DFT results

r²SCAN run on in-plane diffusion of Mo in the Σ3 (111)/[1-10] symmetric tilt GB of BCC W (remark: this method missed its lab check) finished: total activation energy for diffusion along [1-10] = 2.26 eV, total activation energy for diffusion along [11-2] = 2.26 eV, activation energy difference relative to bulk diffusion, along the easiest direction = -3.17 eV, activation energy in the easiest direction minus the bulk value, plus the segregation energy = -3.30 eV